Calculated properties

At the transition-state theory on rev-vdW-DF2//r2SCAN+rVV10 level, the reaction O-H* + MoCl5 → O-MoCl4* + HCl at a full inhibitor layer of methanesulfonic acid (bound by MeSO3H + OH* → CH3SO3* + H2O; 3.6 per nm²) on a-Al2O3 with a surface OH coverage of 7.2 per nm² (1.11 nm² slab cell, gas phase at 10 Pa) (remark: not checked against measurements; a surface atom is drawn up, over an unknown barrier; an unconfirmed saddle; one patch of a glass that a learned potential made; other bonds change too; the slab has a lower form; with estimated vibrations) shows a log10 of the first-order rate constant for reaction of the adsorbed species, in s⁻¹, at 400 °C of -0.2.
According to PBE0-D3(BJ)//ωB97X-D3(BJ), the gas-phase ion-pair formation e⁻ + MoCp2F → MoCp2⁺ + F⁻ + e⁻ (remark: not checked against measurements) has a reaction threshold energy from thermochemistry at 0 K of 6.93 eV.
According to r2SCAN on HSE06 geometries, Al on Si's site next to interstitial H in α-quartz SiO2 (P3221) (charge +1, spin 1/2, about C1 symmetry, nucleus: Si with 4 O at 1.60 to 1.61 Å, 3.66 Å from the atom with the most spin) (remark: HSE06, which gave the structure, may spread the hole too far; the isotropic part lacks core polarization) has an isotropic hyperfine interaction with the ²⁹Si nucleus of 11.4 MHz and an anisotropic ²⁹Si hyperfine constant b (A∥ = a + 2b) of -0.38 MHz.
According to r2SCAN+rVV10, the reaction Ru(CO)3(dmbd·H)* + H2 → RuH(CO)3* + dmbd·H2 on amorphous Ta2O5 with 4.7 OH per nm², carrying the product of O-H* + Ru(dmbd)(CO)3 → O-Ru(CO)3(dmbd·H)* (surface cell area 1.27 nm²) (remark: not checked against measurements; a higher saddle may lie on the way; one patch of a glass that a learned potential made; the precursor's own reaction is doubtful; the slab has a lower form) has an activation energy from the adsorbed state of 0.75 eV and an apparent barrier (transition state vs. separated reactants) of 0.64 eV.